clean cubic TaN(100) in a distorted geometry, surface Ta atom (bonded to 5 N, and to Cl of the adsorbate; 0.6 Å below the adsorbate-free surface's top heavy atom) beside the adsorbed product of the step MoO2Cl2 → MoO2Cl* + Cl*, θ = 0.65 nm⁻² / RPBE ΔSCF on r2SCAN+rVV10 geometries (remark: its lab check passed, but had no case like this; the thin slab distorts; the surface is metastable, as it has a lower form; the program warned about the relaxation's electronic state; the slab is probably too thin, so it may be 0.4 eV off; the product may have lower forms) / XPS chemical shift of Ta 4f7/2 from the substrate component 0.09 eV